Calculated properties

PBEsol run on CrRu3Si4 [R3] finished: crystallographic density Dx = 7.680 g/cm³, average distance from each atom to its closest neighbor = 2.360 angstrom, a-axis lattice constant = 6.575 angstrom, c = 8.101 angstrom, avg. NN distance at the Ru site (13 neighbors) = 2.668 angstrom